DFT results

Formula  Space group  Case  Functional  Remark  Result
surface reaction Co(CO)(NO)_ads → Co(NO)_ads + CO_ads at the Co/Si-terminated (100) surface of CoSi  -  -  harmonic transition-state theory on optB88-vdW//rev-vdW-DF2  the same calculation in rev-vdW-DF2 missed its lab check on barriers  log₁₀ of the forward rate constant k_f (s⁻¹) at 200 °C 9.2; log₁₀ of the forward rate constant k_f (s⁻¹) at 300 °C 9.9; log₁₀ of the forward rate constant k_f (s⁻¹) at 400 °C 10.4; log10(k_rev/s⁻¹) at 300 °C, per site at unit coverages 10.8
amorphous HfO₂ surface bearing 6.7 OH groups per nm²  -  reaction O-[C4H12NSi]* + HfCpCl3 → O-Hf(C5H5)Cl2* + [C4H12NSi]Cl (HfCpCl3 = trichloro(cyclopentadienyl)hafnium) at a full inhibitor layer of bis(dimethylamino)dimethylsilane (bound by SiMe2(NMe2)2 + H* → SiC4H12N* + C2H7N; 1.7 per nm²), A = 1.19 nm² per cell  optB88-vdW//r2SCAN+rVV10  not checked against measurements; an unconfirmed saddle; one patch of a glass that a learned potential made  apparent barrier (transition state vs. separated reactants) 1.27 eV; barrier height measured from the adsorbed state 2.00 eV
sinoite (Si₂N₂O)  -  antisite nitrogen on the oxygen sublattice complexed with a hydrogen interstitial defect, charge 0, Cs symmetry, local vibrational mode: the highest of 2, mainly a stretch of N-H  RPBE at r2SCAN's lattice  -  vibrational frequency in the harmonic approximation 3485 cm-1
gaseous Co(O)H2⁺  -  triplet, rearranged, cation of: dihydridooxocobalt  ωB97X-D3(BJ)  -  ω_1 (harmonic, 6 modes in ascending order) 141 cm-1; ω_2 (harmonic, 6 modes in ascending order) 409 cm-1; ω_3 (harmonic, 6 modes in ascending order) 587 cm-1; ω_4 (harmonic, 6 modes in ascending order) 1665 cm-1; ω_5 (harmonic, 6 modes in ascending order) 3820 cm-1; ω_6 (harmonic, 6 modes in ascending order) 3897 cm-1
amorphous InGaZnO₄ bearing 6.9 OH groups per square nanometer  -  N atom (in C10H31N5Ta; bonded to H, 2 C and Ta; donating an H bond to O) of reacted Ta(NMe2)5 (turned into C10H31N5Ta (with H from the slab, on Ga and O)), adsorbed at a surface density of 0.86 × 10¹⁴ per cm²  r2SCAN+rVV10  one small patch, and a learned potential made the glass; the surface is metastable, as it has a lower form; other products may be lower  N-H bond distance 1.09 Å; N-C bond distance 1.47 Å; N-Ta bond distance 2.38 Å; H···O distance of the donated hydrogen bond 1.45 Å; height relative to the topmost heavy atom of the surface before adsorption 1.5 Å
the reaction cyclo[CH(SiH3)CHCHCHCH]* → (Cp)* + SiH3* on Si-terminated CoSi2(111)  -  -  harmonic transition-state theory on RPBE//rev-vdW-DF2  the reactant is unbound in this method, so this means little  log₁₀ of the forward rate constant k_f (s⁻¹) at 200 °C 3.2; log₁₀ of the forward rate constant k_f (s⁻¹) at 300 °C 5.0; log₁₀ of the forward rate constant k_f (s⁻¹) at 400 °C 6.3
reaction C6H6* → cyclo[CCHCHCHCHCH]* + H* on Si-terminated Mo3Si(110)  -  -  rev-vdW-DF2  -  length of the breaking C-H bond in the transition state 1.73 Å; rigid-slab imaginary frequency at the first-order saddle point, given as a positive number 198 cm-1; q_Bader(ads) at the TS -0.69 e; ZPE difference between transition state and initial state -0.17 eV
amorphous In-Ga-Zn-O (In:Ga:Zn = 1:2:1)  -  O atom (bonded to 2 In, 1 Ga and 1 Zn; 2.82 Å from the defect) at an O vacancy holding one H (charge +1; as H on metal; the missing O was bonded to 1 In, 2 Ga and 1 Zn; nearest metals Ga at 1.8 Å, In at 2.0 Å, Ga at 2.5 Å, Zn at 2.6 Å and Ga at 3.7 Å)  r2SCAN meta-GGA  such values missed their lab check; a learned potential made the glass; the sign means little, as η is near 1  ¹⁷O quadrupolar coupling constant C_Q 3.68 MHz; asymmetry parameter η of the electric field gradient tensor 0.93
Zn_Ru defect 4.2 Å below the Ru(0001) surface  -  -  RPBE on rescaled rev-vdW-DF2 geometries  the same calculation in rev-vdW-DF2 missed its lab check on pure metals  substitution energy of Zn for Ru relative to bulk Zn and bulk Ru 0.44 eV
H–Ge(100)(2×1) with one Ge–H bond per dimer atom  -  band of the symmetric C-H stretch of CH3 bonded to N (6 modes per cell) at the reacting site after the step Ge-H* + Hf(NMe2)4 → Ge-Hf(NMe2)3* + HNMe2, in-plane cell area of 1.3 nm²  r2SCAN+rVV10  the product may have lower forms  intensity-weighted mean harmonic frequency 2940 cm-1; ν_anh (Morse estimate) 2810 cm-1; harmonic frequency with H replaced by D 2110 cm-1
Mg₂Ir₅ZnB₂  P4/mbm, tetragonal  DFT-r2SCAN optimised crystal structure  GGA-PBEsol  -  ⟨v_F⟩ 6.83 ×10⁵ m/s
isolated C⁰–Zr⁰ atom pair  -  lowest electronic state found, head-on collision, vs. center-of-mass energy  scalar-relativistic LDA  not checked against measurements  closest-approach distance at 1 eV 1.282 Å; closest-approach distance at 3 eV 1.245 Å; closest-approach distance at 10 eV 1.153 Å; closest-approach distance at 30 eV 1.012 Å; closest-approach distance at 100 eV 0.807 Å; closest-approach distance at 300 eV 0.601 Å
gaseous OsOCl3⁺  -  cation of: trichlorooxoosmium  ωB97M-V//ωB97X-D3(BJ)  -  spin multiplicity of the ground state 3
excess K atom dissolved in fluorosilicate glass (SiOF) at 7% F  -  q = +1, mean over supercells  DD-PBE0 on r2SCAN geometries  not checked against measurements; the glass is a bond-switching model  activation barrier for moving 10 Å from the ground-state site 1.00 eV
S substituting for Al at the Σ3 (112)[11̄0] symmetric tilt grain boundary in IrAl with the CsCl structure  -  substituted for the most compressed Al atom, one solute atom per 0.88 nm² of grain boundary  r2SCAN meta-GGA  not checked against measurements  ΔE_seg from a substitutional site in bulk IrAl (negative = attractive) -0.92 eV
aqueous conversion of [Sr(C2H3O2)(H2O)8]⁺ (capped square antiprismatic, singlet, ligand bound by 1 carboxyl O) to [Sr(C2H3O2)(H2O)7]⁺ (dodecahedral, singlet, ligand bound by 1 carboxyl O)  -  balanced by liquid water; ligand, in any protonation state: acetate  LC-ωPBE-D3(BJ)/SMD//B3LYP-D4 with no outer waters  not checked against measurements  Gibbs energy change under standard-state conditions at 25 °C -11.1 kJ/mol
amorphous In-Ga-Zn-O (In:Ga:Zn = 4:2:3)  -  In atom (bonded to 5 O; 3.96 Å from the defect) at an O vacancy (charge +2; the missing O was bonded to 1 In, 1 Ga and 1 Zn; nearest metals Zn at 2.1 Å, Ga at 2.4 Å, In at 2.5 Å, In at 3.0 Å and Zn at 3.0 Å)  r2SCAN meta-GGA  not checked against measurements; a learned potential made the glass; without the cell's charged background, about 0.2 eV higher per unit of positive charge; with the core hole its sign may differ  initial-state In 1s core-level binding energy shift relative to the In average in the defect-free film -0.39 eV; In 1s binding energy shift in the initial-state approximation, relative to the same atom without the defect 0.08 eV
N in place of one Ta atom 4.6 Å below the Ta(110) surface  -  N relaxes off the site  rev-vdW-DF2  -  z(N) − z(top atoms of clean surface) -4.62 Å; displacement Δr of N from its nominal lattice site 1.58 Å; minimum N–Ta interatomic distance 2.12 Å; Bader charge on N -1.59 e; maximal displacement magnitude among host atoms 0.41 Å
a-InGaO (In:Ga = 1:2)  -  O atom (bonded to 1 In and 2 Ga at 1.84 to 2.19 Å), pristine structure from quench run 2  LAK on r2SCAN geometries  such values missed their lab check; a learned potential made the glass  ¹⁷O quadrupolar coupling constant C_Q 4.69 MHz
V₃Ga₂N  P4₁32, cubic  DFT-r2SCAN optimised crystal structure  LAK + Boltzmann transport with a constant mean free path  the same calculation in r2SCAN missed its lab check; a lower, magnetic state may exist; the mean Hall coefficient's sign depends on the scattering that is assumed  apparent carrier density 1/(e·abs(⟨R_H⟩)) at 295 K 23.0 ×10²² cm⁻³; Hall mobility per nm of mean free path at 295 K 0.0590 cm² V⁻¹ s⁻¹
C1 (fluorite) PtAl₂(110) with one Cl* adsorbate per cell  -  lateral cell area of 148 Å²  LAK + Boltzmann transport  the same calculation in r2SCAN missed its lab check on pure metals  fraction of drift momentum lost in surface scattering, 1 - p (0 if specular) 0.450; resistivity size-effect coefficient per surface, Δρ × t, thick-film limit, average over current directions 6.55 μΩ cm nm; surface-scattering contribution to the resistivity–thickness product per surface, thick-film limit, current along [11̄0] 5.63 μΩ cm nm; surface-scattering contribution to the resistivity–thickness product per surface, thick-film limit, current along [001] 7.47 μΩ cm nm; per-defect diffuse scattering cross section 14.0 Å²; added resistivity × thickness versus the clean surface, scaled to one defect per nm² 2.04 μΩ cm nm
RhSi  Pnma, orthorhombic  isolated [010] nanowire with a diameter of 0.75 nm, made, wire stoichiometry Rh₅Si₅, 10 atoms in the 1D unit cell, temperature 300 K, axial current flow  PBEsol + non-self-consistent spin-orbit coupling on rescaled r2SCAN geometries  not checked against measurements; functionals differ widely on its moments; its moments gain little, and may vanish with more k-points  ballistic conductance G_b 3.71 G₀; Sharvin conductance per unit area 0.655 ×10¹⁵ S/m²; conductance per unit cross section relative to bulk in the ballistic limit 1.75; conductivity ratio σ/σ_bulk assuming equal, constant relaxation times 1.39
HfO₂:(Si,Ti) in the polar Pca2₁ phase, on 3.12% and 3.12% of cation sites respectively  -  stress-free, Hf₃₀SiTiO₆₄ SQS supercell, one configuration  r2SCAN+rVV10  -  orientationally averaged static dielectric constant, clamped cell 23.7; static relative permittivity ε_r along the long axis a at constant strain 19.7; κ along b (static, fixed strain) 26.3; static dielectric constant along the polar c axis at fixed strain 25.2
gaseous CHF=CF⁻  -  singlet, anion of: 1,2-difluorovinyl radical  ωB97X-D3(BJ)  -  zero-point energy correction 0.622 eV; minimum harmonic frequency ω_min 241 cm-1; highest harmonic frequency ω_max 3211 cm-1